First-principles data

Task: estimate the HSE06 ΔSCF on r²SCAN+rVV10 geometries result for a C atom (in C6H15HfO3; bonded to 3 H and C; one of 3 alike) of the adsorbed product of the step O-H* + Hf(OEt)4 → O-Hf(OEt)3* + EtOH on silanol-terminated SiO2 (α-cristobalite, (101) face) with 4.9 single ≡Si–OH sites per nm² (adsorbed at an areal density of 0.61/nm²) (remark: its lab check passed, but had no case like this; the product may have lower forms).
Answer: core-level C 1s binding energy (from the vacuum level of the adsorbate-free surface, calibrated to one measured line) 290.01 eV

Task: estimate the ωB97M-V//ωB97X-D3(BJ) result for the gas-phase dissociative ionization e⁻ + Mo(MeCp)(CO)(NO) → Mo(MeCp)(CO) + NO⁺ + 2 e⁻ (remark: not checked against measurements; far from the other functionals; a ground state's spin is unsure).
Answer: thermochemical threshold energy at 0 K 12.37 eV

Task: estimate the B3LYP-D4/C-PCM result for the first transition state in the aqueous cleavage of the In-N bond of InCl2(H2O)-NH2 (a cluster model of InN) by HBr (3 further explicit waters, etchant at 1 mol/L, its parts already together, a path on which the metal first binds the new group; at this point: In-Br forms) (remark: the vibrations don't confirm a saddle).
Answer: In-N distance (bond to the leaving group) 2.237 Å, magnitude of the imaginary frequency 26 cm-1, In-Br distance (forming bond) 3.814 Å and angle between the forming bond and the bond to the leaving group 66 degrees

Q: What does r²SCAN molecular dynamics give for a lattice Ge atom given an initial recoil energy in SiGe (F-43m) (one 17.2 eV recoil event along [-0.08 -1 -0.75] in a 144-atom cell at 0 K, 4-fold coordinated by Si, launched 33° from the vector to a bonded neighbour, initial line of flight passing 0.6 Å from the Ge atom 3.9 Å ahead)?
A: The number of vacant Ge sites left is 0.00, the number of vacant Si sites left is 0.00, the number of atoms left out of place (interstitial, shifted or on another element's site) is 2, the number of atoms that took a like atom's site is 0.00 and the final distance of the struck atom from its site is 1.2 Å.

Task: estimate the r²SCAN+rVV10 result for oxygen-doped wurtzite Al0.75Sc0.25N (12.5% of the anion sites) with 4.17% compensating cation vacancies (fully relaxed, single Al34Sc12N42O6 SQS, single domain) (remark: not checked against measurements).
Answer: elastic constant C11 306 GPa, elastic constant C12 142 GPa, elastic constant C13 117 GPa, elastic constant C33 237 GPa and elastic constant C44 99 GPa

Task: estimate the LAK on r²SCAN geometries result for an O atom (bonded to 3 In and 1 Zn; 3.24 Å from the defect) at an O vacancy holding one H (charge -1; as H on metal; the missing O was bonded to 1 In, 1 Ga and 1 Zn; nearest metals In at 1.7 Å, In at 2.0 Å, In at 2.3 Å, Zn at 2.3 Å and Zn at 3.7 Å) in amorphous In-Ga-Zn oxide (In:Ga:Zn = 5:1:6) (remark: such values missed their lab check; a learned potential made the glass; the structure isn't a minimum in HSE06; metals trap two of the electrons, and in HSE06 such forms are almost never as stable as charge +1).
Answer: quadrupole coupling C_Q of ¹⁷O -2.18 MHz

Q: What does harmonic transition-state theory on RPBE//rev-vdW-DF2 give for the reaction SiF3CH3* → SiF2CH3* + F* on Ni/Si-terminated NiSi(111)?
A: The log10 of the backward rate constant in s⁻¹ (300 °C, per site at unit coverages) is -3.7 and the log10 of the reaction probability per collision from the gas (300 °C) is -14.9.

Task: estimate the RPBE result for Cu (Fm-3m).
Answer: lattice constant a 3.673 Å
As measured, Cu (Fm-3m) has a = 3.607 Å (fcc, 293 K, printed as angstrom, probably old kX scale).

Task: estimate the ωB97M-V//ωB97X-D3(BJ) result for the gas-phase dissociative electron attachment e⁻ + C3H8 → nPr + H⁻ (parent molecule: propane) (remark: not checked against measurements).
Answer: thermochemical threshold energy at 0 K 3.52 eV

Task: estimate the r²SCAN+rVV10 result for antipolar orthorhombic (Pbca) Hf0.5Zr0.5O2 with Lu on 6.25% of the cation sites and Ta on 6.25% of the cation sites (stress-free, one quasi-random Hf14Zr14Lu2Ta2O64 cell) (remark: not checked against measurements).
Answer: calculated band gap (counting any defect levels) 4.17 eV

Task: estimate the r2SCAN result for H at an interstitial site (H_{i}) in alpha-AlF3.
Answer: unpaired electrons (charge +1) 0.0, unpaired electrons (charge 0) 1, unpaired electrons (charge -1) 0.0 and local moment on the H atom (charge 0, in its PAW sphere) 0.40 μB

Q: What does scalar-relativistic ωB97M-V give for the Ca–Sn pair (neutral atoms, isolated) (head-on impact, CM-frame energies, lowest electronic state obtained) (remark: not checked against measurements)?
A: The distance of closest approach (at 1 eV) is 2.307 Å, the distance of closest approach (at 3 eV) is 2.103 Å, the distance of closest approach (at 10 eV) is 1.752 Å, the distance of closest approach (at 30 eV) is 1.450 Å, the distance of closest approach (at 100 eV) is 1.129 Å and the distance of closest approach (at 300 eV) is 0.846 Å.

Task: estimate the B2GP-PLYP-D3(BJ)//ωB97X-D3(BJ) result for the gas-phase dissociation GaMePh → GaMe + Ph (remark: not checked against measurements).
Answer: bond dissociation energy at 0 K 1.97 eV

Task: estimate the CCSD(T)//ωB97X-D3(BJ) result for gaseous MeC≡CMe (name: 2-butyne).
Answer: vertical ionization energy 9.83 eV and adiabatic ionization energy 9.52 eV

Task: estimate the r²SCAN on HSE06 geometries result for P on Si's site next to interstitial O in 4H-SiC (P63mc) (4H polytype, charge 0, spin 1/2, on the hexagonal site of Si, about Cs symmetry, nucleus: Si with 4 C at 1.84 to 1.88 Å, 2.75 Å from the atom with the most spin) (remark: this charge is never the stable one; the isotropic part lacks core polarization).
Answer: isotropic ²⁹Si hyperfine coupling a -18.9 MHz and axial ²⁹Si hyperfine coupling b (A∥ = a + 2b) -0.30 MHz

Task: estimate the r²SCAN+rVV10//rev-vdW-DF2 result for the step SiCl* + H* → HCl* + Si* on the (211) facet of Rh (remark: the same calculation in rev-vdW-DF2 missed its lab check; the energy of spin polarization is rev-vdW-DF2's; may be too high, as its change with spin is borrowed; the path may rise further; only an estimate, as no saddle converged; the slab's lower magnetic state isn't used; a reactant or product has no intact minimum).
Answer: activation barrier from the separately adsorbed reactants 3.39 eV

Task: estimate the r²SCAN ΔSCF on r²SCAN+rVV10 geometries result for a surface Mo atom (bonded to 2 O and 10 Mo, and to S of the adsorbate; 1.0 Å below the adsorbate-free surface's top heavy atom) beside intact adsorbed EtSH on Mo(110)-(2×1)-O (θ = 1/2, 3-fold hollow sites) (adsorbed at an areal density of 0.89/nm²) (remark: its lab check passed, but had no case like this; at best metastable, as a reacted form is lower).
Answer: core-level Mo 3d5/2 binding energy (from the Fermi level, calibrated to one measured line) 228.34 eV, core-level Mo 3d5/2 binding-energy shift (relative to the substrate's own line) 0.45 eV, initial-state part of the Mo 3d5/2 shift (relative to the substrate's own line) 0.52 eV and final-state (screening) part of the Mo 3d5/2 shift (relative to the substrate's own line) -0.07 eV

Q: What does DD-RSH-CAM give for a substitutional Si impurity at the Al site (Si_{Al}) in YAl3N4 (Cm) (ordered compound, not a random alloy, Wyckoff site 2a, 4 × N at d_avg = 1.96 Å) (remark: this method missed its lab check)?
A: The transition level above valence band (+1/-1) is 4.11 eV and the transition level below conduction band (+1/-1) is 0.16 eV.

Task: estimate the r2SCAN result for GaN (P63mc) (wurtzite, under hydrostatic tensile stress).
Answer: stiffness of the softest long-wavelength acoustic wave (at 12% mean linear strain) 34.6 GPa

Task: estimate the r²SCAN+rVV10//rev-vdW-DF2 result for the reaction Ru(Me-amd)* + O* → Ru* + CH3NC(CH3)(O)NCH3* on Ru(0001) (Me-amd: N,N'-dimethylacetamidinate) (remark: this method puts whole depositions too far uphill).
Answer: reaction energy (each species adsorbed separately) 1.10 eV

Q: What does r2SCAN give for a Ga atom (bonded to 5 O; 3.01 Å from the defect) at interstitial H (charge -1; as H on metal; nearest metals Zn at 1.8 Å, In at 1.9 Å, Zn at 2.9 Å, Ga at 3.0 Å and Zn at 3.2 Å) in non-crystalline In–Ga–Zn oxide with [In]:[Ga]:[Zn] = 1:1:2 (remark: such values missed their lab check; a learned potential made the glass; usually not the lowest form at this charge)?
A: The quadrupole coupling C_Q of ⁷¹Ga is 24.4 MHz and the field-gradient asymmetry η is 0.45.

Task: estimate the LAK on r²SCAN geometries result for a Ga atom (bonded to 4 O; 3.55 Å from the defect) at interstitial H (charge +1; as a hydroxyl; nearest metals Ga at 2.4 Å, Zn at 2.5 Å, Zn at 2.6 Å, In at 2.9 Å and Zn at 2.9 Å) in a-InGaZnO4 cooled at a rate of 270 × 10¹² K/s (remark: such values missed their lab check; a learned potential made the glass; includes a lasting rearrangement of the glass).
Answer: quadrupole coupling C_Q of ⁷¹Ga 7.9 MHz

Task: estimate the LDA + Kubo-Greenwood on PBEsol geometries result for randomly placed Ti vacancies in TiC (Fm-3m) (2.9 per 100 lattice sites, or 6% of the Ti sites, atoms at rest, averaged over directions) (remark: not checked against measurements).
Answer: residual resistivity 95.1 μΩ cm and residual resistivity per defect concentration 33 μΩ cm per % of sites

Q: What does r2SCAN give for costibite CoSbS (Pmn21) (r2SCAN-optimized geometry with lattice parameters a < b < c) (remark: its Fermi surface is small, so slight doping could change this greatly; it has a gap, or nearly one, in some functional, so may be no metal)?
A: The product ρλ of resistivity and mean free path (constant mean free path, along a) is 426 ×10⁻¹⁶ Ω m², the product ρλ of resistivity and mean free path (constant mean free path, along b) is 671 ×10⁻¹⁶ Ω m², the product ρλ of resistivity and mean free path (constant mean free path, along c) is 562 ×10⁻¹⁶ Ω m² and the product ρλ of resistivity and mean free path (constant mean free path, from the conductivity's mean over directions) is 534 ×10⁻¹⁶ Ω m².

Task: estimate the r2SCAN result for a Zn atom (bonded to 3 O; to 4 O without the defect; 2.26 Å from the defect) at an O vacancy holding one H (charge +1; as H on metal; the missing O was bonded to 1 Ga and 2 Zn; nearest metals Ga at 1.9 Å, Zn at 2.0 Å, Zn at 2.3 Å, In at 3.0 Å and Ga at 3.4 Å) in non-crystalline In–Ga–Zn oxide with [In]:[Ga]:[Zn] = 5:1:3 (remark: not checked against measurements; a learned potential made the glass; without the cell's charged background, about 0.2 eV higher per unit of positive charge; with the core hole its sign may differ).
Answer: initial-state Zn 1s binding-energy shift (relative to its element's mean in the defect-free film) 1.26 eV and initial-state Zn 1s binding-energy shift (relative to the same atom without the defect) 1.03 eV

Q: What does ωB97M-V/SMD//B3LYP-D4 give for the oxidation of the Ge-Ge bond in the SiGe cluster model GeH(SiH3)2-GeH3 by aqueous H2O2 (single-step oxidation in 1 M etchant, 3 extra water molecules treated explicitly) (remark: this method missed its lab check; the change with temperature is unreliable; B3LYP-D4 and ωB97M-V disagree, so the saddle may be misplaced; probably too high, as this functional overestimates saddles with a long O-O bond; ωB97M-V's barriers for Ge and SiGe are far above those from measured etch rates)?
A: The Gibbs energy barrier at 80 °C (largest rise from the reactants or any minimum reached first) is 194.4 kJ/mol and the log10 of the Eyring rate per bond in s⁻¹ (80 °C, 1 mol/L of etchant) is -15.9.

Task: estimate the harmonic transition-state theory on r²SCAN+rVV10//rev-vdW-DF2 result for the reaction Al(CH3)3* + RhCl3* → Al(CH3)3Cl* + RhCl2* on Al/Rh-terminated RhAl(110) (remark: the same calculation in rev-vdW-DF2 missed its lab check on barriers; a pose with a barely broken bond is lower; close to its periodic image, so may depend on the cell's size; further bonds break past the saddle).
Answer: log10 of the backward rate constant in s⁻¹ (300 °C, per site at unit coverages) 7.1

Q: What does r²SCAN+rVV10 give for a free-standing (-111) film of 5 cation layers cut from monoclinic (P21/c) ZrO2 (with 3 H2O taken up on each face per 44 Å² cell) (remark: not checked against measurements)?
A: The change from the bulk in the spacing between cation layers 1 and 2 (counted from the surface, mean of both faces) is -0.1 % and the change from the bulk in the spacing between cation layers 2 and 3 (counted from the surface, mean of both faces) is 0.2 %.

Task: estimate the HSE06 on r²SCAN+rVV10 geometries result for a 5-layer stack of BN in Ab Bc Ab Ba Ac stacking (bottom-up stacking notation, uppercase anions) (remark: not checked against measurements).
Answer: conduction band minimum relative to the vacuum above (at M) -0.876 eV, share of the conduction band minimum on layer 1 from the bottom 3 %, share of the conduction band minimum on layer 2 from the bottom 27 %, share of the conduction band minimum on layer 3 from the bottom 34 %, share of the conduction band minimum on layer 4 from the bottom 27 % and share of the conduction band minimum on layer 5 from the bottom 9 %

Task: estimate the HSE06 on r²SCAN geometries result for an O atom (bonded to 3 Ga; 2.94 Å from the defect) at an O vacancy (charge 0; the missing O was bonded to 3 Ga; nearest metals Ga at 1.4 Å, Ga at 1.6 Å, Ga at 2.3 Å, Ga at 3.4 Å and Zn at 3.4 Å) in amorphous oxide of Ga and Zn in the atomic ratio 2:1 (remark: such values missed their lab check; a learned potential made the glass).
Answer: quadrupole coupling C_Q of ¹⁷O 6.52 MHz

Task: estimate the RPBE result for a single Pt adatom on the Ir(111) surface (before reaction with the surface) (remark: the same calculation in r2SCAN+rVV10 missed its lab check).
Answer: binding energy against the free atom (positive if bound) 4.22 eV

Q: What does a collision-limit estimate on r²SCAN-D4//PBE0-D3(BJ) give for the gas-phase reaction Si(SiH3)(NMe2)3 → Si(NMe2)3 + SiH3 (remark: not checked against measurements)?
A: The log10 of an upper bound on the high-pressure rate constant in s⁻¹ (200 °C) is -13.8, the log10 of an upper bound on the high-pressure rate constant in s⁻¹ (300 °C) is -8.2 and the log10 of an upper bound on the high-pressure rate constant in s⁻¹ (400 °C) is -4.2.